m-hafnium oxide, niobium-vacancy pair (Nb_Hf–V_O), charge -2, spin 1/2, on the O site with 4 Hf at a mean 2.20 Å, about C1 symmetry, nucleus: O with 2 Hf at 2.01 to 2.02 Å and 1 Nb at 2.08 Å, 2.08 Å from the atom with the most spin / DD-PBE0 on HSE06 geometries / isotropic ¹⁷O hyperfine constant A_iso -2.26 MHz / axial component of the ¹⁷O hyperfine tensor, (A∥ − A_iso)/2 -5.53 MHz / spin density integrated over the atom's Voronoi cell 0.046 electrons
alpha-Al2O3 (space group R-3c), Na on Al's site, charge 0, spin 1, about C1 symmetry, nucleus: O with 3 Al at 1.87 to 1.96 Å and 1 Na at 2.11 Å, with the most spin, mean of 2 alike / PBEsol on HSE06 geometries / isotropic ¹⁷O hyperfine constant A_iso -13.7 MHz / axial component of the ¹⁷O hyperfine tensor, (A∥ − A_iso)/2 -38.1 MHz / nuclear quadrupole coupling constant of ¹⁷O -6.83 MHz / spin density integrated over the atom's Voronoi cell 0.477 electrons